Compound, Symmetry, Case, Theory, Remark, Substitutional energy [eV]
C11b MoGe₂, -, "titanium-on-molybdenum substitution (Ti_Mo), doped at 1 in 9, biaxially strained by +1% in the (001) plane", SevenNet-l3i5 (machine-learned potential), -, -0.12
CuPt-ordered InGaAs₂, No. 160, "silicon-on-gallium substitution (Si_Ga), on 1 of 7 sublattice sites", PET-OMAD-S (machine-learned potential), -, 0.84
InGa2N3, P63mc, "Mn substituting for Ga (site 1 of 2), 1 in 12", PBE, -, 1.27
HfSnSe₄, No. 164, "iodine-on-selenium substitution (I_Se) (next to 3 Hf), on 1 of 16 sublattice sites", TPSS, doubtful: it includes the strain energy of another functional's geometry, 0.59
GeSn₂N₄, No. 6, "carbon-on-nitrogen substitution (C_N) (site 8 of 8), on 1 of 16 sublattice sites", LDA, doubtful: it includes the strain energy of another functional's geometry, 3.92
ZnSnSi2O7, C2, "Sb substituting for Si, 1 in 6", PBEsol, doubtful, 6.15
nitratine (NaNO3), R-3c, "Ge substituting for N, 1 in 6", PBE, doubtful: it includes the strain energy of another functional's geometry, 0.31
zinc-blende ZnSe, F-43m, "Cu substituting for Zn, 1 in 16", MACE-MPA-0 (machine-learned potential), -, 1.12
InGaAl₂O₆, No. 146, "silicon-on-aluminum substitution (Si_Al) (site 2 of 2), on 1 of 8 sublattice sites", PBEsol, -, 2.80
WMoSe₃Te, No. 156, "antimony-on-tellurium substitution (Sb_Te), on 1 of 4 sublattice sites", PBE, doubtful: it includes the strain energy of another functional's geometry, 1.08
SnTi2O6, C2, "Sb substituting for Ti, 1 in 8", r²SCAN, doubtful: it includes the strain energy of another functional's geometry, 6.92
rock-salt LaSb, Fm-3m, "Ca substituting for La, 1 in 16", PBEsol, -, 1.07
B31 NiSi, -, "aluminum-on-silicon substitution (Al_Si), on 1 of 16 sublattice sites", RPBE, doubtful: it includes the strain energy of another functional's geometry, -0.20
NbMoN₂, No. 187, "manganese-on-molybdenum substitution (Mn_Mo), on 1 of 9 sublattice sites", PBEsol, -, -0.56
Hf₃Zr₂S₃Se₇, No. 156, "chlorine-on-sulfur substitution (Cl_S) (site 3 of 3), on 1 of 9 sublattice sites", r2SCAN+D3(BJ), -, 0.16
TaTi3Si4, Pmmm, "Mg substituting for Ti (site 1 of 3), 1 in 12", PET-OMat-S (machine-learned potential), -, 1.72
Ti₅Ga₄, No. 193, "germanium-on-gallium substitution (Ge_Ga) (9-fold site), on 1 of 16 sublattice sites", r²SCAN, -, -0.65
Ag5Zn8, I-43m, "Mg substituting for Zn (12-fold site), 1 in 16", PBEsol, -, -0.34
SbSeI, No. 62, "phosphorus-on-selenium substitution (P_Se), on 1 of 8 sublattice sites", optB88-vdW, doubtful: it includes the strain energy of another functional's geometry, 1.69
TaWSSe₃, No. 156, "vanadium-on-tantalum substitution, on 1 of 4 sublattice sites", MACE-MPA-0 (machine-learned potential), doubtful: it includes the strain energy of another functional's geometry, 0.62
InGa₃Sb₄, No. 160, "tin-on-gallium substitution (Sn_Ga) (site 2 of 3), on 1 of 12 sublattice sites", r²SCAN, doubtful, 0.82
TiSiC2, P3m1, "As substituting for C (site 6 of 6), 1 in 18", MACE-MPA-0 (machine-learned potential), -, 0.41
Li₂O, No. 225, "lead-on-lithium substitution (Pb_Li), on 1 of 16 sublattice sites", PBE+D3, doubtful: it includes the strain energy of another functional's geometry, 7.35
Na3N, P6/mmm, "O substituting for N, 1 in 8", SevenNet-l3i5 (machine-learned potential), -, -4.03